Simulation summary

Within r2SCAN+rVV10, a surface Ga atom (bonded to 3 O, and to N of the adsorbate; 1.8 Å below the adsorbate-free surface's top heavy atom) beside intact adsorbed SiMe3(NHSiMe3) on bare a-InGaZnO$_4$ (adsorbate coverage of 0.86 per nm²) (remark: one small patch, and a learned potential made the glass; a bond of the surface opens) is found to have a length of the shortest gallium–oxygen bond of 1.80 Å, a largest bond length d(Ga–O) of 1.86 Å and a Ga–N bond length to the adsorbate of 1.99 Å.
A surface Ga atom (bonded to 3 O, and to Cl of the adsorbate; 0.1 Å above the adsorbate-free surface's top heavy atom) beside the adsorbed product of the step MoO2Cl2 → MoO2Cl* + Cl* on beta-Ga$_2$O$_3$ (010) (clean surface) (adsorbate coverage of 0.73 per nm²) was studied in r2SCAN+rVV10 (remark: the surface is metastable, as it has a lower form; the product may have lower forms), where its length of the shortest gallium–oxygen bond equals 1.75 Å, its largest bond length d(Ga–O) equals 1.92 Å and its Ga–Cl bond length to the adsorbate equals 2.26 Å.